Task: estimate the r2SCAN+rVV10 result for the reaction [C4H10O2Si]H* + Ru(EtCp)2 → [C4H10O2Si]Ru(EtCp)* + EtCpH (Ru(EtCp)2 = bis(ethylcyclopentadienyl)ruthenium) at a full inhibitor layer of butyltrihydroxysilane (bound by Si(nBu)(OH)3 + H* → SiC4H11O2* + H2O; 2.8 per nm²) on amorphous SiO$_{2}$ with 4.1 OH/nm² (lateral cell area: 1.45 nm²) (remark: one patch of a glass that a learned potential made; the slab has a lower form).
Answer: Bader charge of the reacting O atom at the transition state -1.44 e, Bader charge of the reacting H atom at the transition state 0.44 e, Bader charge of the reacting Ru atom at the transition state 0.76 e and Bader charge of the reacting C atom at the transition state -0.20 e